As4 Hg1 (P2₁2₁2₁), temperature: 600, bands: hse06, carriers: electrons, doping: 19
functional: AMSET without the carriers' screening of phonons (r2SCAN's bands fitted to HSE06's, with spin-orbit coupling)
Seebeck coefficient calculated with AMSET at 600 K and an electron concentration of 10¹⁹ cm⁻³: -333 μV/K
AMSET power factor at 600 K and optimal electron doping: 17.1 μW/(cm K²)
AMSET power factor at 600 K and optimal electron doping along the most favourable axis: 19.5 μW/(cm K²)
ratio of the maximum n-type power factor along the best axis to the worst-axis power factor at the same carrier concentration (AMSET, 600 K): 1.6
maximum figure of merit zT under electron doping at 600 K using an assumed lattice thermal conductivity: 0.67

Ag2 Cd1 Ni1 O4 (P2/c), temperature: 600, bands: hse06, carriers: electrons, doping: 19
functional: AMSET without the carriers' screening of phonons (r2SCAN's bands fitted to HSE06's, with spin-orbit coupling)
Seebeck coefficient calculated with AMSET at 600 K and an electron concentration of 10¹⁹ cm⁻³: -403 μV/K
AMSET power factor at 600 K and optimal electron doping: 17.3 μW/(cm K²)
AMSET power factor at 600 K and optimal electron doping along the most favourable axis: 22.3 μW/(cm K²)
ratio of the maximum n-type power factor along the best axis to the worst-axis power factor at the same carrier concentration (AMSET, 600 K): 1.6
maximum figure of merit zT under electron doping at 600 K using an assumed lattice thermal conductivity: 0.71

C3 Lu4 (I-43d), temperature: 600, bands: hse06, carriers: electrons, doping: 19
functional: AMSET without the carriers' screening of phonons (r2SCAN's bands fitted to HSE06's, with spin-orbit coupling)
Seebeck coefficient calculated with AMSET at 600 K and an electron concentration of 10¹⁹ cm⁻³: -330 μV/K
AMSET power factor at 600 K and optimal electron doping: 11.8 μW/(cm K²)
AMSET power factor at 600 K and optimal electron doping along the most favourable axis: 11.8 μW/(cm K²)
ratio of the maximum n-type power factor along the best axis to the worst-axis power factor at the same carrier concentration (AMSET, 600 K): 1.0
maximum figure of merit zT under electron doping at 600 K using an assumed lattice thermal conductivity: 0.52

Ac1 C2 Co1 (P4₁), temperature: 600, bands: hse06, carriers: electrons, doping: 19
functional: AMSET without the carriers' screening of phonons (r2SCAN's bands fitted to HSE06's, with spin-orbit coupling)
Seebeck coefficient calculated with AMSET at 600 K and an electron concentration of 10¹⁹ cm⁻³: -434 μV/K
AMSET power factor at 600 K and optimal electron doping: 30.0 μW/(cm K²)
AMSET power factor at 600 K and optimal electron doping along the most favourable axis: 42.4 μW/(cm K²)
ratio of the maximum n-type power factor along the best axis to the worst-axis power factor at the same carrier concentration (AMSET, 600 K): 6.0
maximum figure of merit zT under electron doping at 600 K using an assumed lattice thermal conductivity: 1.09

Be1 Cu2 Sn1 Te4 (I-4)
functional: AMSET without the carriers' screening of phonons (r2SCAN's bands fitted to HSE06's, with spin-orbit coupling)
Seebeck coefficient calculated with AMSET at 600 K and an electron concentration of 10¹⁹ cm⁻³: -330 μV/K
Fröhlich scattering rate for electrons in the pristine material at 600 K: 21.7 per ps

Ge1 Hg1 Te4 Zn1 (I-4), temperature: 600, bands: hse06, carriers: electrons, doping: 19
functional: AMSET without the carriers' screening of phonons (r2SCAN's bands fitted to HSE06's, with spin-orbit coupling)
Seebeck coefficient calculated with AMSET at 600 K and an electron concentration of 10¹⁹ cm⁻³: -419 μV/K
AMSET power factor at 600 K and optimal electron doping: 12.2 μW/(cm K²)
AMSET power factor at 600 K and optimal electron doping along the most favourable axis: 16.7 μW/(cm K²)
ratio of the maximum n-type power factor along the best axis to the worst-axis power factor at the same carrier concentration (AMSET, 600 K): 4.9
maximum figure of merit zT under electron doping at 600 K using an assumed lattice thermal conductivity: 0.55

Au1 In1 Ti1 (F-43m), temperature: 600, bands: hse06, carriers: electrons, doping: 19
functional: AMSET without the carriers' screening of phonons (r2SCAN's bands fitted to HSE06's, with spin-orbit coupling)
Seebeck coefficient calculated with AMSET at 600 K and an electron concentration of 10¹⁹ cm⁻³: -444 μV/K
AMSET power factor at 600 K and optimal electron doping: 77.3 μW/(cm K²)
AMSET power factor at 600 K and optimal electron doping along the most favourable axis: 77.3 μW/(cm K²)
ratio of the maximum n-type power factor along the best axis to the worst-axis power factor at the same carrier concentration (AMSET, 600 K): 1.0
maximum figure of merit zT under electron doping at 600 K using an assumed lattice thermal conductivity: 1.98

Au1 Cd1 Cu1 Si1 Te4 (Pc)
functional: AMSET without the carriers' screening of phonons (r2SCAN's bands fitted to HSE06's, with spin-orbit coupling)
Seebeck coefficient calculated with AMSET at 600 K and an electron concentration of 10¹⁹ cm⁻³: -179 μV/K
Fröhlich scattering rate for electrons in the pristine material at 600 K: 28.5 per ps

In2 K1 Se3 Te1 Tl1 (P2₁), temperature: 600, bands: hse06, carriers: electrons, doping: 19
functional: AMSET without the carriers' screening of phonons (r2SCAN's bands fitted to HSE06's, with spin-orbit coupling)
Seebeck coefficient calculated with AMSET at 600 K and an electron concentration of 10¹⁹ cm⁻³: -430 μV/K
AMSET power factor at 600 K and optimal electron doping: 10.4 μW/(cm K²)
AMSET power factor at 600 K and optimal electron doping along the most favourable axis: 16.7 μW/(cm K²)
ratio of the maximum n-type power factor along the best axis to the worst-axis power factor at the same carrier concentration (AMSET, 600 K): 2.4
maximum figure of merit zT under electron doping at 600 K using an assumed lattice thermal conductivity: 0.47

Sb1 Se1 (P2₁/m), temperature: 600, bands: hse06, carriers: electrons, doping: 19
functional: AMSET without the carriers' screening of phonons (r2SCAN's bands fitted to HSE06's, with spin-orbit coupling)
Seebeck coefficient calculated with AMSET at 600 K and an electron concentration of 10¹⁹ cm⁻³: -313 μV/K
AMSET power factor at 600 K and optimal electron doping: 21.0 μW/(cm K²)
AMSET power factor at 600 K and optimal electron doping along the most favourable axis: 52.3 μW/(cm K²)
ratio of the maximum n-type power factor along the best axis to the worst-axis power factor at the same carrier concentration (AMSET, 600 K): 13.0
maximum figure of merit zT under electron doping at 600 K using an assumed lattice thermal conductivity: 0.56

Ba2GeP4 (I-42d), temperature: 600, bands: hse06, carriers: electrons, doping: 19
functional: AMSET without the carriers' screening of phonons (r2SCAN's bands fitted to HSE06's, with spin-orbit coupling)
Seebeck coefficient calculated with AMSET at 600 K and an electron concentration of 10¹⁹ cm⁻³: -457 μV/K
AMSET power factor at 600 K and optimal electron doping: 10.1 μW/(cm K²)
AMSET power factor at 600 K and optimal electron doping along the most favourable axis: 16.5 μW/(cm K²)
ratio of the maximum n-type power factor along the best axis to the worst-axis power factor at the same carrier concentration (AMSET, 600 K): 2.4
maximum figure of merit zT under electron doping at 600 K using an assumed lattice thermal conductivity: 0.46

Sr₂Ge (distrontium germanide) (Fm-3m), temperature: 600, bands: hse06, carriers: electrons, doping: 19
functional: AMSET without the carriers' screening of phonons (r2SCAN's bands fitted to HSE06's, with spin-orbit coupling)
Seebeck coefficient calculated with AMSET at 600 K and an electron concentration of 10¹⁹ cm⁻³: -413 μV/K
AMSET power factor at 600 K and optimal electron doping: 13.3 μW/(cm K²)
maximum figure of merit zT under electron doping at 600 K using an assumed lattice thermal conductivity: 0.53

Ga2 Pd1 Te4 (I4/m), temperature: 600, bands: hse06, carriers: electrons, doping: 19
functional: AMSET without the carriers' screening of phonons (r2SCAN's bands fitted to HSE06's, with spin-orbit coupling)
Seebeck coefficient calculated with AMSET at 600 K and an electron concentration of 10¹⁹ cm⁻³: -202 μV/K
AMSET power factor at 600 K and optimal electron doping: 16.3 μW/(cm K²)
AMSET power factor at 600 K and optimal electron doping along the most favourable axis: 16.4 μW/(cm K²)
ratio of the maximum n-type power factor along the best axis to the worst-axis power factor at the same carrier concentration (AMSET, 600 K): 1.0
maximum figure of merit zT under electron doping at 600 K using an assumed lattice thermal conductivity: 0.59

sulvanite-type copper vanadium telluride, temperature: 600, bands: hse06, carriers: electrons, doping: 19
functional: AMSET without the carriers' screening of phonons (r2SCAN's bands fitted to HSE06's, with spin-orbit coupling)
Seebeck coefficient calculated with AMSET at 600 K and an electron concentration of 10¹⁹ cm⁻³: -531 μV/K
AMSET power factor at 600 K and optimal electron doping: 56.0 μW/(cm K²)
AMSET power factor at 600 K and optimal electron doping along the most favourable axis: 56.0 μW/(cm K²)
ratio of the maximum n-type power factor along the best axis to the worst-axis power factor at the same carrier concentration (AMSET, 600 K): 1.0
maximum figure of merit zT under electron doping at 600 K using an assumed lattice thermal conductivity: 1.59

Au1 Bi1 Na2 (Cmcm), temperature: 600, bands: hse06, carriers: electrons, doping: 19
functional: AMSET without the carriers' screening of phonons (r2SCAN's bands fitted to HSE06's, with spin-orbit coupling)
Seebeck coefficient calculated with AMSET at 600 K and an electron concentration of 10¹⁹ cm⁻³: -300 μV/K

Bi2 O1 Se2 (P4/nmm), temperature: 600, bands: hse06, carriers: electrons, doping: 19
functional: AMSET without the carriers' screening of phonons (r2SCAN's bands fitted to HSE06's, with spin-orbit coupling)
Seebeck coefficient calculated with AMSET at 600 K and an electron concentration of 10¹⁹ cm⁻³: -306 μV/K
AMSET power factor at 600 K and optimal electron doping: 19.2 μW/(cm K²)
AMSET power factor at 600 K and optimal electron doping along the most favourable axis: 28.7 μW/(cm K²)
ratio of the maximum n-type power factor along the best axis to the worst-axis power factor at the same carrier concentration (AMSET, 600 K): 289.1
maximum figure of merit zT under electron doping at 600 K using an assumed lattice thermal conductivity: 0.81

SrNiC2 (P41), temperature: 600, bands: hse06, carriers: electrons, doping: 19
functional: AMSET without the carriers' screening of phonons (r2SCAN's bands fitted to HSE06's, with spin-orbit coupling)
Seebeck coefficient calculated with AMSET at 600 K and an electron concentration of 10¹⁹ cm⁻³: -410 μV/K
AMSET power factor at 600 K and optimal electron doping: 13.5 μW/(cm K²)
AMSET power factor at 600 K and optimal electron doping along the most favourable axis: 18.0 μW/(cm K²)
ratio of the maximum n-type power factor along the best axis to the worst-axis power factor at the same carrier concentration (AMSET, 600 K): 4.2
maximum figure of merit zT under electron doping at 600 K using an assumed lattice thermal conductivity: 0.54

ordered Mg₀.₅Cd₀.₅Sb (P2₁/c), temperature: 600, bands: hse06, carriers: electrons, doping: 19
functional: AMSET without the carriers' screening of phonons (r2SCAN's bands fitted to HSE06's, with spin-orbit coupling)
Seebeck coefficient calculated with AMSET at 600 K and an electron concentration of 10¹⁹ cm⁻³: -364 μV/K
AMSET power factor at 600 K and optimal electron doping: 50.4 μW/(cm K²)
AMSET power factor at 600 K and optimal electron doping along the most favourable axis: 62.9 μW/(cm K²)
ratio of the maximum n-type power factor along the best axis to the worst-axis power factor at the same carrier concentration (AMSET, 600 K): 1.8
maximum figure of merit zT under electron doping at 600 K using an assumed lattice thermal conductivity: 1.48

Bi1 Cd2 I4 Sb1 (P2/m), temperature: 600, bands: hse06, carriers: electrons, doping: 19
functional: AMSET without the carriers' screening of phonons (r2SCAN's bands fitted to HSE06's, with spin-orbit coupling)
Seebeck coefficient calculated with AMSET at 600 K and an electron concentration of 10¹⁹ cm⁻³: -383 μV/K
AMSET power factor at 600 K and optimal electron doping: 9.3 μW/(cm K²)
AMSET power factor at 600 K and optimal electron doping along the most favourable axis: 13.7 μW/(cm K²)
ratio of the maximum n-type power factor along the best axis to the worst-axis power factor at the same carrier concentration (AMSET, 600 K): 8.5
maximum figure of merit zT under electron doping at 600 K using an assumed lattice thermal conductivity: 0.41

As2 Cd3 Hg1 P3 Sb3 (P1)
functional: AMSET without the carriers' screening of phonons (r2SCAN's bands fitted to HSE06's, with spin-orbit coupling)
Seebeck coefficient calculated with AMSET at 600 K and an electron concentration of 10¹⁹ cm⁻³: -285 μV/K
Fröhlich scattering rate for electrons in the pristine material at 600 K: 59.5 per ps

Cu3 Po4 Ta1 (P-43m), temperature: 600, bands: hse06, carriers: electrons, doping: 19
functional: AMSET without the carriers' screening of phonons (r2SCAN's bands fitted to HSE06's, with spin-orbit coupling)
Seebeck coefficient calculated with AMSET at 600 K and an electron concentration of 10¹⁹ cm⁻³: -518 μV/K
AMSET power factor at 600 K and optimal electron doping: 51.3 μW/(cm K²)
AMSET power factor at 600 K and optimal electron doping along the most favourable axis: 51.3 μW/(cm K²)
ratio of the maximum n-type power factor along the best axis to the worst-axis power factor at the same carrier concentration (AMSET, 600 K): 1.0
maximum figure of merit zT under electron doping at 600 K using an assumed lattice thermal conductivity: 1.66

pyrite-type CdSe₂ (Pa-3), temperature: 600, bands: hse06, carriers: electrons, doping: 19
functional: AMSET without the carriers' screening of phonons (r2SCAN's bands fitted to HSE06's, with spin-orbit coupling)
Seebeck coefficient calculated with AMSET at 600 K and an electron concentration of 10¹⁹ cm⁻³: -462 μV/K
AMSET power factor at 600 K and optimal electron doping: 17.6 μW/(cm K²)
AMSET power factor at 600 K and optimal electron doping along the most favourable axis: 17.6 μW/(cm K²)
ratio of the maximum n-type power factor along the best axis to the worst-axis power factor at the same carrier concentration (AMSET, 600 K): 1.0
maximum figure of merit zT under electron doping at 600 K using an assumed lattice thermal conductivity: 0.69

AgBiSe2 (Fd-3m), temperature: 600, bands: hse06, carriers: electrons, doping: 19
functional: AMSET without the carriers' screening of phonons (r2SCAN's bands fitted to HSE06's, with spin-orbit coupling)
Seebeck coefficient calculated with AMSET at 600 K and an electron concentration of 10¹⁹ cm⁻³: -378 μV/K
AMSET power factor at 600 K and optimal electron doping: 26.1 μW/(cm K²)
AMSET power factor at 600 K and optimal electron doping along the most favourable axis: 26.1 μW/(cm K²)
ratio of the maximum n-type power factor along the best axis to the worst-axis power factor at the same carrier concentration (AMSET, 600 K): 1.0
maximum figure of merit zT under electron doping at 600 K using an assumed lattice thermal conductivity: 0.86

As2 Se1 Te2 (P2₁/c), temperature: 600, bands: hse06, carriers: electrons, doping: 19
functional: AMSET without the carriers' screening of phonons (r2SCAN's bands fitted to HSE06's, with spin-orbit coupling)
Seebeck coefficient calculated with AMSET at 600 K and an electron concentration of 10¹⁹ cm⁻³: -397 μV/K
AMSET power factor at 600 K and optimal electron doping: 26.0 μW/(cm K²)
AMSET power factor at 600 K and optimal electron doping along the most favourable axis: 33.4 μW/(cm K²)
ratio of the maximum n-type power factor along the best axis to the worst-axis power factor at the same carrier concentration (AMSET, 600 K): 1.8
maximum figure of merit zT under electron doping at 600 K using an assumed lattice thermal conductivity: 1.04

Bi3 Lu1 Sr3 (P2₁3), temperature: 600, bands: hse06, carriers: electrons, doping: 19
functional: AMSET without the carriers' screening of phonons (r2SCAN's bands fitted to HSE06's, with spin-orbit coupling)
Seebeck coefficient calculated with AMSET at 600 K and an electron concentration of 10¹⁹ cm⁻³: -457 μV/K
AMSET power factor at 600 K and optimal electron doping: 7.4 μW/(cm K²)
AMSET power factor at 600 K and optimal electron doping along the most favourable axis: 7.4 μW/(cm K²)
ratio of the maximum n-type power factor along the best axis to the worst-axis power factor at the same carrier concentration (AMSET, 600 K): 1.0
maximum figure of merit zT under electron doping at 600 K using an assumed lattice thermal conductivity: 0.40

Ge1 Pb1 Sn2 Te4 (Pm)
functional: AMSET without the carriers' screening of phonons (r2SCAN's bands fitted to HSE06's, with spin-orbit coupling)
Seebeck coefficient calculated with AMSET at 600 K and an electron concentration of 10¹⁹ cm⁻³: -296 μV/K
Fröhlich scattering rate for electrons in the pristine material at 600 K: 68.5 per ps
polar optical phonon (POP) fraction of intrinsic electron scattering at 600 K: 77 %

Ba4PdP2 (I-42d), temperature: 600, bands: hse06, carriers: electrons, doping: 19
functional: AMSET without the carriers' screening of phonons (r2SCAN's bands fitted to HSE06's, with spin-orbit coupling)
Seebeck coefficient calculated with AMSET at 600 K and an electron concentration of 10¹⁹ cm⁻³: -387 μV/K
AMSET power factor at 600 K and optimal electron doping: 11.0 μW/(cm K²)
AMSET power factor at 600 K and optimal electron doping along the most favourable axis: 28.6 μW/(cm K²)
ratio of the maximum n-type power factor along the best axis to the worst-axis power factor at the same carrier concentration (AMSET, 600 K): 12.9
maximum figure of merit zT under electron doping at 600 K using an assumed lattice thermal conductivity: 0.49

Ag1 Ba1 Sc1 Te3 (Cmcm), temperature: 600, bands: hse06, carriers: electrons, doping: 19
functional: AMSET without the carriers' screening of phonons (r2SCAN's bands fitted to HSE06's, with spin-orbit coupling)
Seebeck coefficient calculated with AMSET at 600 K and an electron concentration of 10¹⁹ cm⁻³: -347 μV/K
AMSET power factor at 600 K and optimal electron doping: 4.2 μW/(cm K²)
AMSET power factor at 600 K and optimal electron doping along the most favourable axis: 10.5 μW/(cm K²)
ratio of the maximum n-type power factor along the best axis to the worst-axis power factor at the same carrier concentration (AMSET, 600 K): 16.7
maximum figure of merit zT under electron doping at 600 K using an assumed lattice thermal conductivity: 0.21

Sb4 Th3 (I-43d), temperature: 600, bands: hse06, carriers: electrons, doping: 19
functional: AMSET without the carriers' screening of phonons (r2SCAN's bands fitted to HSE06's, with spin-orbit coupling)
Seebeck coefficient calculated with AMSET at 600 K and an electron concentration of 10¹⁹ cm⁻³: -62 μV/K
AMSET power factor at 600 K and optimal electron doping: 30.2 μW/(cm K²)
AMSET power factor at 600 K and optimal electron doping along the most favourable axis: 30.2 μW/(cm K²)
ratio of the maximum n-type power factor along the best axis to the worst-axis power factor at the same carrier concentration (AMSET, 600 K): 1.0
maximum figure of merit zT under electron doping at 600 K using an assumed lattice thermal conductivity: 0.45

Tl3ScSi2Te6 (P-31c), temperature: 600, bands: hse06, carriers: electrons, doping: 19
functional: AMSET without the carriers' screening of phonons (r2SCAN's bands fitted to HSE06's, with spin-orbit coupling)
Seebeck coefficient calculated with AMSET at 600 K and an electron concentration of 10¹⁹ cm⁻³: -303 μV/K
AMSET power factor at 600 K and optimal electron doping: 7.8 μW/(cm K²)
AMSET power factor at 600 K and optimal electron doping along the most favourable axis: 8.4 μW/(cm K²)
ratio of the maximum n-type power factor along the best axis to the worst-axis power factor at the same carrier concentration (AMSET, 600 K): 1.3
maximum figure of merit zT under electron doping at 600 K using an assumed lattice thermal conductivity: 0.37

Ag3TaTe4 (P-43m), temperature: 600, bands: hse06, carriers: electrons, doping: 19
functional: AMSET without the carriers' screening of phonons (r2SCAN's bands fitted to HSE06's, with spin-orbit coupling)
Seebeck coefficient calculated with AMSET at 600 K and an electron concentration of 10¹⁹ cm⁻³: -506 μV/K
AMSET power factor at 600 K and optimal electron doping: 15.4 μW/(cm K²)
AMSET power factor at 600 K and optimal electron doping along the most favourable axis: 15.4 μW/(cm K²)
ratio of the maximum n-type power factor along the best axis to the worst-axis power factor at the same carrier concentration (AMSET, 600 K): 1.0
maximum figure of merit zT under electron doping at 600 K using an assumed lattice thermal conductivity: 0.74

Au1 Cu2 Ta1 Te4 (P-42m), temperature: 600, bands: hse06, carriers: electrons, doping: 19
functional: AMSET without the carriers' screening of phonons (r2SCAN's bands fitted to HSE06's, with spin-orbit coupling)
Seebeck coefficient calculated with AMSET at 600 K and an electron concentration of 10¹⁹ cm⁻³: -420 μV/K
AMSET power factor at 600 K and optimal electron doping: 17.2 μW/(cm K²)
AMSET power factor at 600 K and optimal electron doping along the most favourable axis: 23.3 μW/(cm K²)
ratio of the maximum n-type power factor along the best axis to the worst-axis power factor at the same carrier concentration (AMSET, 600 K): 4.1
maximum figure of merit zT under electron doping at 600 K using an assumed lattice thermal conductivity: 0.69